Relaxed structures from a DFT study of F on O's site next to Si on Hf's site in HfZrO4 (Pc); polar orthorhombic phase, Hf and Zr in alternate (001) planes, on the O site with 2 Hf and 1 Zr at a mean 2.11 Å

They can include metastable forms, forms that only their symmetry keeps from distorting, and reference structures, such as a clean host or a free molecule. Many lattices were held, and may come from another functional. Learned potentials proposed many of the starting structures, and made any amorphous part.

A supercell with the defect (1 F, 23 Hf, 95 O, 1 Si and 24 Zr atoms, net moment 1 μB), relaxed in HSE06:
144
Lattice="-5.2731 -10.1022 5.0861 -5.25 5.0511 -10.1482 5.2808 -5.0511 -10.1641" pbc="T T T"
Zr -0.116 -1.076 -17.846
O -1.162 0.349 -16.645
O -1.378 -4.819 -16.461
F -0.566 -2.283 -16.072
O -3.326 -2.762 -15.723
Hf -2.43 -6.213 -15.218
Hf 0.262 -3.971 -15.199
Si -2.746 -1.457 -14.833
O -3.822 -0.38 -14.038
O -3.814 -5.252 -13.945
O -1.17 -4.881 -13.943
O -1.141 0.265 -13.894
O 0.696 -2.851 -13.476
O -1.984 -2.176 -13.5
O -4.538 -7.931 -13.439
O -1.908 -7.239 -13.433
O -4.586 -2.925 -13.341
Zr -2.759 -8.924 -12.678
Zr -5.419 -6.272 -12.66
Zr -0.143 -6.261 -12.661
Zr 2.496 -3.851 -12.705
Zr -0.142 -1.139 -12.707
Zr -2.735 1.165 -12.725
Zr -2.793 -3.926 -12.645
O 3.869 -4.875 -11.476
O -3.961 -10.356 -11.414
O -1.369 -9.909 -11.401
O -4.032 -5.239 -11.4
O 1.232 -5.221 -11.436
O -1.417 -4.903 -11.399
O -4.025 -0.176 -11.445
O -1.41 0.174 -11.394
O -3.345 -7.919 -10.894
O -0.705 -7.255 -10.858
O -3.352 -2.86 -10.871
O 1.924 -2.847 -10.916
O -0.742 -2.226 -10.945
O -3.328 2.196 -10.893
O -5.945 -7.191 -10.804
O -5.983 -2.185 -10.831
Hf -2.426 -11.288 -10.154
Hf -5.093 -8.964 -10.169
Hf 2.823 -6.208 -10.183
Hf -2.445 -1.183 -10.152
Hf 0.205 -8.927 -10.131
Hf -2.456 -6.25 -10.129
Hf -5.082 -3.88 -10.142
Hf 0.198 -3.863 -10.15
Hf -5.05 1.191 -10.15
O 4.078 -4.879 -9
O -3.814 -10.278 -8.896
O -1.172 -9.93 -8.879
O -3.823 -5.219 -8.884
O 1.456 -5.234 -8.926
O -6.46 -4.85 -8.872
O -1.19 -4.86 -8.889
O -3.828 -0.175 -8.901
O -6.46 0.212 -8.867
O -1.188 0.177 -8.896
O -1.918 -7.24 -8.355
O 0.727 -2.831 -8.414
O -1.921 -2.18 -8.364
O -4.53 2.205 -8.362
O -1.909 -12.279 -8.343
O -4.531 -7.895 -8.337
O 0.741 -7.915 -8.306
O -7.204 -7.199 -8.303
O 3.367 -7.203 -8.341
O -4.562 -2.861 -8.342
O -7.194 -2.158 -8.322
Zr -0.137 -11.27 -7.588
Zr -2.79 -8.914 -7.606
Zr 2.511 -8.879 -7.613
Zr -5.412 -6.24 -7.607
Zr -0.153 -6.21 -7.614
Zr -8.047 -3.867 -7.608
Zr -2.788 -3.862 -7.606
Zr 2.504 -3.922 -7.55
Zr -5.421 -1.184 -7.615
Zr -0.136 -1.185 -7.633
Zr -2.783 1.197 -7.614
O 1.087 -5.084 -6.453
O -4.061 -10.281 -6.336
O 1.232 -10.193 -6.32
O -1.424 -9.927 -6.316
O -9.303 -5.223 -6.333
O -4.065 -5.229 -6.323
O -1.473 -4.886 -6.327
O -6.683 -4.85 -6.315
O -4.021 -0.213 -6.341
O -1.398 0.176 -6.346
O -0.716 -12.285 -5.795
O -3.351 -7.91 -5.791
O -5.979 -7.24 -5.783
O -0.715 -7.247 -5.786
O -3.355 -2.856 -5.789
O 1.935 -2.853 -5.773
O -8.621 -2.814 -5.814
O -5.98 -2.171 -5.783
O -0.719 -2.217 -5.832
O -3.326 2.149 -5.764
Hf 0.194 -13.958 -5.106
Hf -5.085 -8.918 -5.063
Hf -7.706 -6.235 -5.074
Hf -2.464 -6.232 -5.065
Hf -5.088 -3.866 -5.066
Hf 0.162 -3.882 -5.102
Hf -2.423 -1.187 -5.09
Hf -2.458 -11.295 -5.047
Hf 0.142 -8.92 -5.028
O -3.829 -10.267 -3.815
O -1.202 -9.942 -3.794
O -9.096 -5.217 -3.819
O -3.828 -5.226 -3.799
O -6.459 -4.871 -3.799
O -1.189 -4.887 -3.807
O -3.821 -0.188 -3.823
O -1.186 0.159 -3.832
O -4.564 -7.918 -3.263
O -7.188 -7.223 -3.264
O -1.938 -7.242 -3.264
O -4.554 -2.872 -3.259
O 0.725 -2.949 -3.281
O -1.906 -2.197 -3.293
O -1.931 -12.294 -3.249
Zr -2.794 -8.924 -2.516
Zr -0.187 -6.257 -2.504
Zr -5.416 -6.23 -2.521
Zr -2.779 -3.87 -2.527
Zr -0.139 -1.211 -2.548
O -4.047 -10.286 -1.255
O -1.415 -9.904 -1.247
O -4.04 -5.234 -1.234
O -1.417 -4.874 -1.246
O -3.357 -7.904 -0.705
O -5.988 -7.252 -0.721
O -3.355 -2.852 -0.715
O -0.718 -2.199 -0.74
Hf -2.447 -11.277 0.016
Hf -5.092 -8.929 0.008
Hf -2.466 -6.221 0.022
O -3.844 -10.288 1.269
O -3.816 -5.207 1.294
O -4.572 -7.909 1.807
